Calculations on a neutral Zr-on-Hf antisite in HfZrCr4 (space group F-43m) (24-atom cell, from the pure elements) with r2SCAN-L yield a ΔEf of 0.23 eV.
With r2SCAN+D3(BJ), we obtain for a sheet of HfTaSe2Te2 (space group P2/m, no. 10) (layer count 2) a mean distance to the closest neighbouring atom of 2.681 Å, an out-of-plane distance between the outermost atoms of 10.28 Å and an average layer spacing d_avg of 6.600 Å.
Calculations on Zn3CdHg6S4Te6 (space group Pm, no. 6) with SG4 yield a volume per atom of 28.6 Å^3/atom.
Calculations on Au_Bi^0 in K5AuBi2 (space group R-3m, no. 166) (32-atom simulation cell) with B1WC (remark: doubtful: the k-mesh, or the interpolation on it, may be too coarse) yield a calculated largest spacing between adjacent energy levels near the Fermi level of 0.546 eV, a calculated ε(lowest unoccupied) − ε(highest occupied) of 0.546 eV, a net spin magnetic moment per cell of 2 μ_B and a highest spin moment of any atom of 0.126 μ_B.
With rVV10, we obtain for a sheet of InGaSe3 (space group C2/m, no. 12) (number of layers: 1) a directional harmonic mean hole mass ⟨1/mh*⟩⁻¹ of 1.344 m_0.
Calculations on Nb4InC2P (space group P-6m2, no. 187) with r2SCAN+SOC yield an electronic density of states near the Fermi level (within about 0.2 eV) of 0.420 states/eV per atom.
With HISS, we obtain for a sheet of Cu2TeBr6 (space group R-3, no. 148) (layer count 2) an IP of 7.10 eV.
With PBEsol, we obtain for Hf substituting for Pd in B2 PdAl (space group Pm-3m) (1 in 16) an electronic density of states near the Fermi level (within about 0.4 eV) of 0.430 states/eV per atom.
Calculations on O_F (site 3 of 3) in Mg2AgF5 (space group Cmcm, no. 63) (substitution level 1/30) with LC-ωPBE (remark: doubtful) yield a calculated largest spacing between adjacent energy levels near the Fermi level of 7.152 eV.
With HSE06, we obtain for the (100) K2CdSbH surface (space group P21/m, no. 11) (14.1 Å slab) a calculated energy gap of 1.27 eV.
With vdW-DF-C09, we obtain for TiSiO4 (space group P63mc) (remark: doubtful: it includes the strain energy of another functional's geometry) a formation enthalpy of -2.89 eV per atom.
Calculations on a neutral Se interstitial in Cd8Se5Te3 (space group P3m1) (48-atom cell, from the pure elements) with N12 (remark: doubtful: it includes the strain energy of another functional's geometry) yield a ΔEf of 1.19 eV.
With vdW-DF-cx, we obtain for I_Se (site 3 of 7) in Nb2W2Se7Te (space group P1, no. 1) (substitution level 1/14) an electronic density of states near the Fermi level (within about 0.4 eV) of 0.432 states/eV per atom.
Calculations on a neutral K-on-Tl antisite in KTlS (space group P21/m) (36-atom cell, from the pure elements) with r2SCAN+SOC yield a ΔEf of -1.03 eV.
Calculations on a (010) film of YbPd2Si (about 10 Å thick) with PBEsol yield a lattice parameter a of 5.402 Å, a length of lattice vector b of 7.274 Å, a mean distance to the closest neighbouring atom of 2.519 Å and an out-of-plane distance between the outermost atoms of 9.382 Å.
With PET-OMat-S (machine-learned potential), we obtain for the (100) surface of In5Al (space group Cmmm) (10.1 Å film) (remark: doubtful: this method may have relaxed the cell to another structure than the given one) a surface formation energy of 0.29 J m-2.